First-principles data

| Crystal | System | Functional | Remark | ¹⁷O C_Q [MHz] |
|---|---|---|---|---|
| amorphous indium zinc oxide with an atomic In:Zn ratio of 2:1 | O atom (bonded to 2 In and 2 Zn; 3.35 Å from the defect) at an O vacancy with one H 3.7 Å away (charge -1; as H on metal; the missing O was bonded to 1 In and 2 Zn; the metals nearest to the vacant site are Zn at 1.7 Å, In at 1.8 Å, Zn at 1.8 Å, Zn at 3.0 Å and In at 3.4 Å) | HSE06 on r2SCAN geometries | such values missed their lab check; a learned potential made the glass; it may ionize in a larger cell; metals trap two of the electrons, and in HSE06 such forms are almost never as stable as charge +1; the sign means little, as η is near 1 | 2.43 |
| amorphous indium gallium zinc oxide with an atomic ratio of In:Ga:Zn = 3:2:1 | O atom (bonded to 3 In and 1 Zn; 3.35 Å from the defect) at interstitial H (charge -1; as H on metal; nearest metals Zn at 1.6 Å, In at 1.9 Å, In at 2.8 Å, Ga at 3.1 Å and In at 3.4 Å) | HSE06 on r2SCAN geometries | such values missed their lab check; a learned potential made the glass; usually not the lowest form at this charge; includes a lasting rearrangement of the glass; the sign means little, as η is near 1 | 3.98 |
| amorphous indium gallium zinc oxide with an atomic ratio of In:Ga:Zn = 1:4:1 | O atom (bonded to 1 In, 1 Ga and 1 Zn at 1.84 to 2.08 Å), quenched structure 3, no defects | r2SCAN with semicore states | such values missed their lab check; a learned potential made the glass | 4.61 |
| amorphous In-Zn oxide (In:Zn = 5:1) | O atom (bonded to 3 In and 1 Zn; 3.93 Å from the defect) at interstitial H (charge -1; as a hydroxyl; nearest metals Zn at 2.5 Å, In at 2.6 Å, In at 2.9 Å, In at 2.9 Å and In at 3.0 Å) | HSE06 on r2SCAN geometries | such values missed their lab check; a learned potential made the glass; it may ionize in a larger cell; metals trap two of the electrons, and in HSE06 such forms are almost never as stable as charge +1 | 2.80 |
| amorphous indium gallium oxide with an atomic In:Ga ratio of 1:5 | O atom (bonded to 2 In and 1 Ga; 3.06 Å from the defect) at an O vacancy (charge +2; the missing O was bonded to 3 Ga; nearest metals Ga at 1.9 Å, Ga at 1.9 Å, Ga at 2.0 Å, Ga at 3.5 Å and Ga at 3.6 Å) | HSE06 on r2SCAN geometries | such values missed their lab check; a learned potential made the glass | 5.80 |
| amorphous indium gallium oxide with an atomic In:Ga ratio of 2:1 | O atom (bonded to 2 In and 1 Ga; 3.37 Å from the defect) at an O vacancy (charge +2; the missing O was bonded to 2 In and 2 Ga; nearest metals In at 1.8 Å, Ga at 2.1 Å, In at 2.2 Å, Ga at 2.6 Å and Ga at 3.4 Å) | HSE06 on r2SCAN geometries | such values missed their lab check; a learned potential made the glass; includes a lasting rearrangement of the glass | -3.62 |
| amorphous indium gallium oxide with an atomic In:Ga ratio of 1:2 | O atom (bonded to 3 In and 1 Ga; 3.33 Å from the defect) at an O vacancy (charge 0; the missing O was bonded to 2 In and 2 Ga; nearest metals Ga at 1.5 Å, In at 1.8 Å, In at 2.2 Å, Ga at 2.5 Å and Ga at 3.7 Å) | HSE06 on r2SCAN geometries | such values missed their lab check; a learned potential made the glass | 2.92 |
| amorphous Ga2O3 | O atom (bonded to 3 Ga; 3.59 Å from the defect) at an O vacancy (charge 0; the missing O was bonded to 3 Ga; nearest metals Ga at 1.4 Å, Ga at 1.8 Å, Ga at 2.2 Å, Ga at 2.8 Å and Ga at 3.0 Å) | LAK on r2SCAN geometries | such values missed their lab check; a learned potential made the glass | 4.27 |